Computed values

crystal & system & theory & remark & initial-state Zn 1s binding energy relative to the average for zinc in the defect-free film [eV] & defect-induced initial-state shift in the Zn 1s binding energy of the same atom [eV] \\
\hline
amorphous In-Zn oxide (In:Zn = 1:3) & Zn atom (bonded to 4 O; 3.49 Å from the defect) at an O vacancy (charge +2; the missing O was bonded to 1 In and 3 Zn; nearest metals Zn at 2.2 Å, Zn at 2.2 Å, In at 2.6 Å, Zn at 2.6 Å and Zn at 3.5 Å) & DFT (r2SCAN) & not checked against measurements; a learned potential made the glass; without the cell's charged background, about 0.2 eV higher per unit of positive charge; with the core hole its sign may differ & -0.07 & 0.07 \\
amorphous Ga-Zn oxide (Ga:Zn = 1:5) & Zn atom (bonded to 4 O; 3.83 Å from the defect) at an O vacancy (charge 0; the missing O was bonded to 1 Ga and 3 Zn; nearest metals Ga at 1.4 Å, Zn at 1.7 Å, Zn at 2.0 Å, Zn at 2.3 Å and Zn at 3.4 Å) & DFT (r2SCAN) & not checked against measurements; a learned potential made the glass; with the core hole its sign may differ & 0.14 & -0.04 \\
amorphous indium-zinc oxide (2:1 In:Zn) & Zn atom (bonded to 4 O; to 5 O without the defect; 3.78 Å from the defect) at interstitial H (charge +1; as a hydroxyl; nearest metals Zn at 2.4 Å, Zn at 2.6 Å, In at 2.7 Å, In at 2.9 Å and In at 2.9 Å) & DFT (r2SCAN) & not checked against measurements; a learned potential made the glass; without the cell's charged background, about 0.2 eV higher per unit of positive charge; with the core hole its sign may differ & -0.22 & 0.27 \\
amorphous InGaZnO4 & Zn atom (bonded to 4 O; 2.82 Å from the defect) at interstitial H (charge +1; as a hydroxyl; nearest metals Zn at 2.6 Å, In at 2.6 Å, Ga at 2.6 Å, In at 2.7 Å and Zn at 2.8 Å) & DFT (r2SCAN) & not checked against measurements; a learned potential made the glass; includes a lasting rearrangement of the glass; without the cell's charged background, about 0.2 eV higher per unit of positive charge; with the core hole its sign may differ & -0.24 & -0.19 \\
amorphous oxide with a metal composition of In:Ga:Zn = 3:1:1 & Zn atom (bonded to 3 O and 1 H; to 4 O without the defect; 1.69 Å from the defect) at an O vacancy with one H 2.2 Å away (charge -1; as H on metal; the missing O was bonded to 2 In and 1 Zn; the metals nearest to the vacant site are In at 1.6 Å, Zn at 1.7 Å, In at 2.4 Å, Ga at 3.3 Å and In at 3.5 Å) & DFT (r2SCAN) & not checked against measurements; a learned potential made the glass; it may ionize in a larger cell; metals trap two of the electrons, and in HSE06 such forms are almost never as stable as charge +1; without the cell's charged background, about 0.2 eV higher per unit of positive charge; with the core hole its sign may differ & 0.60 & 0.57 \\
amorphous indium-zinc oxide (1:5 In:Zn) & Zn atom (bonded to 3 O; to 4 O without the defect; 2.43 Å from the defect) at interstitial H (charge -1; as a hydroxyl; nearest metals Zn at 2.4 Å, Zn at 2.4 Å, Zn at 2.4 Å, Zn at 2.6 Å and Zn at 2.7 Å) & DFT (r2SCAN) & not checked against measurements; a learned potential made the glass; metals trap two of the electrons, and in HSE06 such forms are almost never as stable as charge +1; includes a lasting rearrangement of the glass; without the cell's charged background, about 0.2 eV higher per unit of positive charge; with the core hole its sign may differ & 1.06 & 0.79 \\
amorphous Ga-Zn oxide (Ga:Zn = 1:1) & Zn atom (bonded to 4 O; 3.89 Å from the defect) at an O vacancy with one H 2.2 Å away (charge -1; as H on metal; the missing O was bonded to 2 Ga and 2 Zn; the metals nearest to the vacant site are Ga at 1.4 Å, Ga at 1.6 Å, Zn at 2.1 Å, Zn at 2.6 Å and Zn at 2.7 Å) & DFT (r2SCAN) & not checked against measurements; a learned potential made the glass; metals trap two of the electrons; without the cell's charged background, about 0.2 eV higher per unit of positive charge; with the core hole its sign may differ & 0.46 & -0.08 \\
amorphous oxide with a metal composition of In:Ga:Zn = 1:3:6 & Zn atom (bonded to 3 O and 1 H; to 4 O without the defect; 1.67 Å from the defect) at an O vacancy holding two H (charge 0; as two H on metals; the missing O was bonded to 4 Zn; nearest metals Zn at 1.8 Å, Zn at 2.1 Å, Zn at 2.4 Å, Zn at 2.8 Å and Ga at 3.4 Å) & DFT (r2SCAN) & not checked against measurements; a learned potential made the glass; with the core hole its sign may differ & 0.42 & 0.70 \\
amorphous indium-zinc oxide (5:1 In:Zn) & Zn atom (neighbours O at 1.98, 1.98, 2.00 and 2.04 Å; nearest metal In at 3.10 Å; 2.34 Å from the defect) at interstitial H (charge +1; as a hydroxyl; nearest metals Zn at 2.3 Å, Zn at 2.3 Å, In at 2.5 Å, In at 2.6 Å and In at 2.7 Å) & DFT (r2SCAN) & not checked against measurements; a learned potential made the glass; without the cell's charged background, about 0.2 eV higher per unit of positive charge; with the core hole its sign may differ & 0.47 & 0.44 \\
amorphous oxide with a metal composition of In:Ga:Zn = 2:1:2 & Zn atom (bonded to 5 O; 3.73 Å from the defect) at interstitial H (charge -1; as H on metal; nearest metals Zn at 1.6 Å, In at 1.9 Å, Ga at 3.4 Å, Zn at 3.5 Å and Zn at 3.5 Å) & DFT (r2SCAN) & not checked against measurements; a learned potential made the glass; usually not the lowest form at this charge; without the cell's charged background, about 0.2 eV higher per unit of positive charge; with the core hole its sign may differ & -0.19 & 0.08 \\